a regular Ga-O bond near the interface of amorphous SiO2 on β-Ga2O3(-201) (0.0 Å into the β-Ga2O3 from interface 1, total charge 0, reaction: Ga-O + H2 → Ga-H + H-O) was studied in RPBE + transition-state theory with a kT/h prefactor (remark: one path at one site in one model; the bonds that change differ from those named; not checked against measurements), where its log10 of the backward rate constant in s⁻¹, including ZPE correction, at 125 °C equals 1.3 and its log10 of the backward rate constant in s⁻¹, including ZPE correction, at 400 °C equals 6.3.
A surface Si atom (bonded to 3 O, and to O of the adsorbate; 1.0 Å below the adsorbate-free surface's top heavy atom) beside reacted HCHO (turned into CH3O2 (with OH from the slab, on Si)) on α-quartz SiO2(0001) with 9.7 geminal silanols per nm² (coverage 0.70 per nm²) was studied in HSE06 ΔSCF on r2SCAN+rVV10 geometries (remark: its lab check passed, but had no case like this; other products may be lower), where its Si 2p3/2 XPS peak position on a binding-energy scale zeroed at the adsorbate-free surface's vacuum level and calibrated with one measured line equals 108.69 eV and its E$_{B}$(Si 2p3/2) − E$_{B}$(substrate Si 2p3/2) equals -0.04 eV.
$\mathrm{Si_{Be}}$ in wurtzite BeO (P6$_{3}$mc, #186) (q = +2, without phonon-carrier scattering, orientational average) was studied in r2SCAN + T-matrix and Boltzmann transport (remark: this method missed its lab check on dopants that give free carriers; the defect's scattering is probably a little low), where its defect density threshold for 10% suppression of κ$_{ph}$ at T = 300 K equals 9.4e+18 cm^-3 and its defect density threshold for 50% suppression of κ$_{ph}$ at T = 300 K equals 1.3e+20 cm^-3.
Within DFT-r2SCAN, an O atom (bonded to 1 Ga and 3 Zn; 3.64 Å from the defect) at interstitial H (charge -1; as H on metal; nearest metals Zn at 1.7 Å, Zn at 2.0 Å, Zn at 2.2 Å, Zn at 3.0 Å and Ga at 3.2 Å) in Ga-Zn-O in the amorphous phase (Ga:Zn at. ratio 1:5) (remark: such values missed their lab check; a learned potential made the glass; usually not the lowest form at this charge) is found to have a ¹⁷O quadrupole coupling C_Q (eQV_zz/h) of 2.88 MHz and an asymmetry parameter of the nuclear quadrupole interaction of 0.70.
A Zn atom (bonded to 4 O; 3.25 Å from the defect) at an O vacancy holding two H (charge 0; as two H on metals; the missing O was bonded to 3 In and 1 Ga; nearest metals Ga at 1.9 Å, In at 2.3 Å, In at 2.4 Å, In at 2.8 Å and In at 3.6 Å) in underdense amorphous InGaZnO$_{4}$ of density 5.53 g/cm³ was studied in DFT-r2SCAN (remark: not checked against measurements; a learned potential made the glass; includes a lasting rearrangement of the glass; with the core hole its sign may differ), where its initial-state Zn 1s core-level binding energy shift relative to the Zn average in the defect-free film equals -0.07 eV and its initial-state ΔBE(Zn 1s) vs. the same atom without the defect equals -0.61 eV.
A surface Si atom (bonded to 3 Si, and to Si of the adsorbate; 0.3 Å below the adsorbate-free surface's top heavy atom) beside reacted SiH2Cl2 (split into ClH2Si (on Si) and Cl (on Si)) on p(2×2) asymmetric-dimer reconstruction of clean Si(100) (areal coverage of 0.85 per square nanometer) was studied in PBEsol ΔSCF on r2SCAN+rVV10 geometries (remark: its lab check passed, but had no case like this; other products may be lower), where its Si 2p3/2 XPS peak position on a binding-energy scale zeroed at the adsorbate-free surface's vacuum level and calibrated with one measured line equals 104.50 eV and its E$_{B}$(Si 2p3/2) − E$_{B}$(substrate Si 2p3/2) equals 0.16 eV.
a pair of neutral Ti and Tl atoms in vacuum (lowest state identified, atoms colliding head-on, vs. initial relative kinetic energy) was studied in scalar-relativistic ωB97M-V (remark: not checked against measurements; lacks spin-orbit coupling, which matters here), where its r$_{min}$ at 1 eV equals 2.212 Å, its r$_{min}$ at 3 eV equals 2.027 Å, its r$_{min}$ at 10 eV equals 1.751 Å, its r$_{min}$ at 30 eV equals 1.459 Å and its r$_{min}$ at 100 eV equals 1.146 Å.
Sc-substituted polar orthorhombic HfO$_{2}$ with Sc on 12.5% of cation sites and 3.12% of the O sites vacant to compensate it ((111) layer biaxially strained by 0%, one Hf$_{28}$Sc$_{4}$O$_{62}$ quasirandom cell, no configurational averaging) was studied in DFT-r2SCAN (remark: not checked against measurements), where its mean static relative permittivity at constant strain equals 22.0, its static dielectric constant normal to the film at fixed strain equals 21.6, its direction-averaged optical permittivity equals 4.64, its ε$_{11}$^S (static, a = long axis) equals 19.6, its ε$_{b}$ at fixed strain (static) equals 22.2 and its static dielectric constant along the polar c axis at fixed strain equals 24.2.
an adlayer of acac on Ru(0001) (1.59 nm² cell, acac: acetylacetonate) was studied in r2SCAN+rVV10//rev-vdW-DF2 (remark: not checked against measurements), where its adlayer formation energy per adsorbate at 4.4 nm⁻², from CH$_{4}$(g), H$_{2}$O(g) and H$_{2}$(g) equals 4.96 eV.
the reaction H2O* + O* → 2 OH* on Ru/Si-terminated CsCl-type RuSi(110) was studied in rev-vdW-DF2 (remark: not checked against measurements), where its energy of reaction with all species adsorbed separately equals -0.14 eV.
the CHF$_{2}$CH$_{2}$⁺ (rearranged structure) + CF$_{3}$⁻ ion-pair channel of electron collisions with CF$_{3}$CH$_{2}$CHF$_{2}$ in the gas phase (parent molecule: 1,1,1,3,3-pentafluoropropane) was studied in ωB97M-V//ωB97X-D3(BJ) (remark: not checked against measurements), where its 0 K thermochemical threshold energy equals 9.92 eV.
Zn-substituted polar orthorhombic ZrO$_{2}$ with Zn on 3.12% of cation sites and 1.56% of the O sites vacant to compensate it ((111) layer strained biaxially by -2%, random alloy modelled by a single Zr$_{31}$ZnO$_{63}$ SQS, no domain walls, long axis as 1 and polarization direction as 3, fluorite taken as the nonpolar reference) was studied in DFT-r2SCAN (remark: not checked against measurements), where its e33 piezoelectric coefficient equals -1.88 C m⁻², its e31 piezoelectric coefficient equals -1.49 C m⁻², its e32 piezoelectric coefficient equals -2.08 C m⁻², its e15 piezoelectric coefficient equals -0.22 C m⁻² and its e24 piezoelectric coefficient equals 0.71 C m⁻².
Within DFT-r2SCAN, hydrogen interstitial defect in amorphous In-Ga-Zn oxide of metal composition In:Ga:Zn = 4:1:1 (model 3 (174 atoms/cell), Fermi level at E$_{C}$, reservoir ½H$_{2}$) (remark: a learned potential made the glass; not checked against measurements) is found to have a formation energy at the most stable site in charge state +1 of -1.45 eV, a defect formation energy at the lowest-energy site (q = -1, only the hydride counted for q = -1) of 0.72 eV and a formation energy E$_{f}$ at the most favorable site for OH with two neighboring trapped electrons at charge -1 of 0.75 eV.
Within DFT (LDA), wz-AlN:B,Gd with 12.5% B and 12.5% Gd as percentages of all cation sites (fully relaxed, single Al$_{36}$B$_{6}$Gd$_{6}$N$_{48}$ SQS, single domain) (remark: not checked against measurements) is found to have an e33 piezoelectric coefficient of 1.56 C m⁻², an e31 piezoelectric coefficient of -0.65 C m⁻², an e15 piezoelectric coefficient of -0.50 C m⁻² and a thin-film piezoelectric stress constant e31,f (clamped) of -1.39 C m⁻².
the homogeneous gas-phase silylation step WCl$_{5}$ + SiH$_{4}$ → W(SiH$_{3}$)Cl$_{4}$ + HCl was studied in r2SCAN-D4//ωB97X-D3(BJ) (remark: not checked against measurements; strong spin-orbit coupling is left out), where its enthalpy of activation at 298 K (doublet pathway, from separated reactants) equals 100.4 kJ mol⁻¹.
Within r2SCAN on r2SCAN+rVV10 geometries, reacted SiH3(NEt2) (split into C4H12NSi (on Co and Si) and H (on Co and Si)) on adsorbate-free CoSi$_{2}$(111) cut to expose an intact Si-Co-Si sandwich layer (areal coverage of 0.91 per square nanometer) (remark: other products may be lower) is found to have a WF after adsorption of 4.12 eV.
F on O's site next to Mg on Al's site in alpha-Al2O3 (R-3c) (in its lowest form at each charge) was studied in HSEsol (remark: the supercell may bias an open shell's anisotropy; not checked against measurements), where its dE_f/dε_∥ ((001) biaxial strain, tension positive, charge state +1, E$_{F}$ = E$_{VBM}$) equals -82 meV/%, its strain sensitivity of the defect formation energy under [100] uniaxial tensile stress, signed minimum over orientations (q = +1, Fermi level at VBM) equals -47 meV/% and its max. dE_f/dε over orientations (uniaxial stress ∥ [100], tensile ε > 0, q = +1, E$_{F}$ = E$_{VBM}$) equals -2 meV/%.
Within ωB97M-V/SMD//B3LYP-D4, the intermediate in the aqueous cleavage of the Si-N bond of Si(OSiH3)3-NHSiH3 (a cluster model of silicon oxynitride) by H3PO4 (3 further explicit waters, etchant at 1 mol/L, associative path; at this point: adduct) is found to have a Wiberg index of the scissile Si–N bond to the leaving group of 0.40, an IAO partial charge of the central Si of 1.85 e and a q$_{IAO}$(leaving N) of -0.93 e.
Within RPBE//rev-vdW-DF2, IrO$_{2}$(a) → IrO(a) + O(a) on the Ir(111) facet is found to have a forward activation barrier from the adsorbed reactant of 0.71 eV.
wurtzite Ga$_{0.75}$Sc$_{0.25}$N containing 33.3 at.% aluminum relative to total cations (zero stress, single Ga$_{20}$Al$_{16}$Sc$_{12}$N$_{48}$ SQS, lowest-energy unconstrained switching path found, 48 f.u. reversed) was studied in DFT (LDA) (remark: not checked against measurements), where its polarization reversal barrier equals 84.3 meV per formula unit.
Within DFT-HSE06, interstitial H near the interface of amorphous HfO2 on amorphous Al2O3 (2.3 Å into the amorphous HfO2 from interface 2, bonded to 1 O at charge +1, bonded to 2 Hf at charge -1) (remark: one site in one model; the H stays a proton, with its electrons on the stack's own atoms; its depth differs with its charge; this method missed its lab check) is found to have an effective correlation energy U_eff at charge state 0 of -2.57 eV.
Within ωB97M-V//r2SCAN+rVV10, the etch reaction AgCl(s) + NH3(g) → AgCl(NH3)(g) of bulk AgCl (Fm-3m) (remark: only r2SCAN+rVV10 has a lab check's verdict) is found to have a ΔE$_{rxn}$ per atom removed (overall reaction) of 1.06 eV.
Within DFT-r2SCAN, Co in fcc Cu at the Σ = 11 symmetric tilt boundary, GB plane (332), rotation axis [1$\bar{1}$0] (substitutional at a Cu site 1.1 Å from the GB plane, one solute per 1.20 nm²) (remark: this method missed its lab check) is found to have a dopant or impurity segregation energy, bulk Cu substitutional site as zero (negative if trapped) of 0.06 eV.
The $\mathrm{H_{i}}$–$\mathrm{N_{O}}$ pair in wurtzite ZnO (charge +1, spin 1/2, about Cs symmetry, nucleus: N with 1 H at 1.03 Å and 3 Zn at 1.98 to 2.30 Å, part of the defect and with the most spin) was studied in r2SCAN on HSE06 geometries (remark: the sign means little, as η is near 1), where its ¹⁴N quadrupole coupling constant e²qQ/h equals 3.85 MHz.
Ba-substituted polar orthorhombic ZrO$_{2}$ with Ba on 3.12% of cation sites and 1.56% of the O sites vacant to compensate it (+3% biaxial strain relative to the polar phase's (111) plane, lowest-energy orientation for this phase, one Zr$_{31}$BaO$_{63}$ SQS cell) was studied in HSE06 on r2SCAN+rVV10 geometries (remark: not checked against measurements), where its total energy difference with respect to the Pca2_1 ferroelectric film equals 0.0 meV per formula unit.
Within ωB97M-V//r2SCAN+rVV10, the reaction O-H* + SiMe3Cl → O-SiMe3* + HCl (SiMe3Cl = chlorotrimethylsilane) on amorphous HfO2 with 6.7 OH per nm² (1.19 nm² cell) (remark: not checked against measurements; one patch of a glass that a learned potential made) is found to have a reaction energy from the separated reactants to the separated products of -0.25 eV.
Within r2SCAN+rVV10, wurtzite AlN doped with Ca on 6.25% of cation sites and charge-compensated by vacancies on 2.08% of the N sites (zero pressure, one Al$_{45}$Ca$_{3}$N$_{47}$ SQS) is found to have a Q$_{Bader}$(Al), mean of 2.49 e, a Q$_{Bader}$(Ca), mean of 1.42 e and a Q$_{Bader}$(N), mean of -2.48 e.
Within optB88-vdW//rev-vdW-DF2, the (210) surface of Al3Sc (Pm-3m) (outer planes as cut: Al2/AlSc/Al2/AlSc at depths of 0.0/0.9/1.8/2.7 Å) (remark: not checked against measurements) is found to have an E$_{vac}$ − E$_{F}$ of 4.66 eV.
the half-reaction [Fe(C$_{2}$O$_{4}$)(H$_{2}$O)$_{4}$]⁺(aq) + e⁻ → [Fe(C$_{2}$O$_{4}$)(H$_{2}$O)$_{4}$](aq) (ligand, in any protonation state: oxalate) was studied in r2SCAN-D4/SMD//B3LYP-D4 with 12 explicit outer waters (remark: the method's mean absolute error on like measurements is 0.30 V), where its standard reduction potential on the SHE scale equals 0.07 V.
Within DFT-PBEsol, Mg-doped layered hexagonal ZnO (33.3% of cation sites, layers held flat) (zero pressure, one Zn$_{32}$Mg$_{16}$O$_{48}$ SQS) (remark: not checked against measurements) is found to have an E − E$_{wz}$ of 55.3 meV per formula unit.
A Ga atom (neighbours O at 1.90, 1.90, 1.94, 1.95 and 1.95 Å; nearest metal Ga at 2.89 Å; 4.53 Å from the defect) at an O vacancy (charge +1; the missing O was bonded to 1 In, 2 Ga and 1 Zn; nearest metals Ga at 1.7 Å, Zn at 2.0 Å, Ga at 2.3 Å, In at 2.4 Å and Ga at 3.5 Å) in In-Ga-Zn oxide (amorphous, 1:4:1 metal atomic ratio) was studied in LAK on r2SCAN geometries (remark: not checked against measurements; a learned potential made the glass; the isotropic part lacks core polarization; this form is never the stable one in HSE06), where its ⁶⁹Ga isotropic HFC constant equals 56.1 MHz, its principal hyperfine parameter A$_{ii}$(⁶⁹Ga), smallest by absolute value equals 53.4 MHz, its intermediate-magnitude ⁶⁹Ga A-tensor principal component equals 53.6 MHz and its largest-magnitude principal value of the ⁶⁹Ga hyperfine tensor equals 61.3 MHz.
Within PBEsol + defect scattering theory, $\mathrm{W_{Nb}}$ in Nb (Im$\bar{3}$m, #229) is found to have a residual resistivity per atomic percent in the dilute limit of 0.390 μΩ cm per at.%.